Computed values

Ca2YGa6 in P6/mmm, (10-10) surface, 6.3 Å film by LDA -> γ$_{surf}$ 1.2 J/m²